First-principles data

Formula, Case, Functional, Remark, d_min(Si–Si) [Å], Largest bonded Si–Si distance [Å], Distance from surface Si to the bonded Cl atom of the adsorbate [Å]
bare Si(100) p(2×2) surface with tilted dimers, "surface Si atom (bonded to 3 Si, and to Cl of the adsorbate; 0.3 Å below the adsorbate-free surface's top heavy atom) beside reacted BCl3 (split into BCl2 (on Si) and Cl (on Si)), coverage 0.85 per nm²", r2SCAN+rVV10, other products may be lower, 2.36, 2.42, 2.08